Simulation summary

crystal & system & method & SOC-included sub-direct-gap refractive index at 589 nm & optical birefringence at λ = 589 nm (spin-orbit interaction included, provided ħω is below the direct bandgap) \\
\hline
rhombohedral AlBiO$_3$ & gap: HSE06, wavelength: 589, thickness: 500 & r2SCAN with spin-orbit coupling, by independent particles and with the shift to HSE06's gap, at 589 nm & 2.48 & 0.086 \\